Calculated properties

r2SCAN gives trigonal Sr$_3$S$_2$Te (P$\bar{3}$m1) a ΔH$_f$ of -2.29 eV/atom. r2SCAN predicts that tetragonal RbKMg$_2$Sb$_2$ (P4mm) has a calculated smallest direct gap of 1.635 eV. HSE06+BSE gives monoclinic Na$_2$ZrO$_3$ (C2/c) a lowest direct exciton binding energy of 0.996 eV, a lowest bright exciton energy of 4.354 eV and a n$_{BSE}$(589 nm) of 1.815. Measurements on Na2ZrO3 (C2/c) find a refractive index of 1.8 (at 589 nm, greatest principal value). r2SCAN gives 10H-SiC (P3m1) (under uniaxial strain of +1% in the [0001] direction) a cell length a of 3.076 Å, a c of 25.43 Å, a density ρ of 3.195 g/cm3, a mean nearest-neighbor separation of 1.887 Å, a shortest Si nearest-neighbour distance of 1.886 Å and a first-shell Si bond distance (max.) of 1.909 Å. When unstrained SiC (10H, P3m1) is measured, a = 3.08, c = 25.18 Å. When unstrained SiC (hexagonal, P63mc) is measured, the density is 3.2 g/cm³ (300 K). PET-MAD-S 1.6 (machine-learned potential) predicts that SrSnZnSb2 (Cmc21) has a ΔH$_f$ of -0.47 eV/atom. PBEsol+DMFT gives MoVFeAl (P4mm) (on the lattice of MoMnFeAl) a max. long-lived d moment (PM state) of 0.806 μB, a largest instantaneous d-shell moment m$_{inst}$ of 1.982 μB and a quasi-particle mass in units of the bare band mass of 1.709. optB88-vdW gives triclinic Al$_2$SeSH$_2$ (P1) (remark: doubtful: the cell and its end members may not have kept one structure) a ΔH$_{mix}$ relative to AlSeH (P1) and AlSH (P1) of 2.986 meV per atom. PBEsol predicts that tetragonal HfThCl$_8$ (I$\bar{4}$m2) (under biaxial strain of +1.5% in the (110) plane, other dimensions fixed) has an energy relative to the unstrained structure of 2.883 meV per atom and a mean in-plane stress (negative in compression) of 1.214 GPa. HSE06 gives TaAgCo2 (P4/mmm) (on the lattice of TaAgAl2) a calculated E$_{gap}$ of 0.00 eV. PBEsol predicts that tetragonal ordered MgS$_{0.5}$Se$_{0.5}$ (P$\bar{4}$m2) (remark: without LO-TO splitting) has a highest-frequency Γ mode without LO–TO splitting of 326 1/cm. HSE06 gives monoclinic MgScCuTe$_3$ (P2$_1$/m) (remark: doubtful: it includes the strain energy of another functional's geometry) a ΔH$_f$ of -0.92 eV/atom. LDA predicts that β-TeO$_3$ (under biaxial strain of +1.6% in the (10$\bar{1}$0) plane, other dimensions fixed) has an energy relative to the unstrained structure of 5.232 meV per atom and a mean in-plane stress (negative in compression) of 5.020 GPa. optB88-vdW predicts that orthorhombic Lu$_2$HfIr$_3$Co$_3$In$_3$ (Imm2) (remark: not the ground state; doubtful: it includes the strain energy of another functional's geometry) has a ΔH$_f$ of -0.42 eV/atom. r2SCAN gives rhombohedral NaMg$_2$Cd$_2$P$_3$ (R$\bar{3}$m) a cell volume per atom of 22.1 A^3/atom. PBEsol predicts that cubic Y$_2$RhPd (Fm$\bar{3}$m) has a ΔH$_f$ of -0.83 eV/atom. DD-PBE0+SOC predicts that CdSiP2 (I-42d) has a calculated E$_{gap}$ of 1.89 eV. In experiments on it, the band gap is 2.2 eV (chalcopyrite, 298 K).